According to r2SCAN meta-GGA, a Zn atom (bonded to 3 O; 3.28 Å from the defect) at an O vacancy holding one H (charge -1; as H on metal; the missing O was bonded to 2 Ga and 1 Zn; nearest metals Ga at 2.0 Å, Ga at 2.2 Å, In at 2.6 Å, Zn at 2.6 Å and Ga at 3.3 Å) in amorphous InGaZnO4 of low density (5.24 g/cm³) (remark: not checked against measurements; a learned potential made the glass; it may ionize in a larger cell; metals trap two of the electrons, and in HSE06 such forms are almost never as stable as charge +1; without the cell's charged background, about 0.2 eV higher per unit of positive charge; with the core hole its sign may differ) has an initial-state zinc 1s core-electron binding energy minus its mean value in the film without defects of 0.74 eV and an initial-state ΔBE(Zn 1s) vs. the same atom without the defect of 0.04 eV.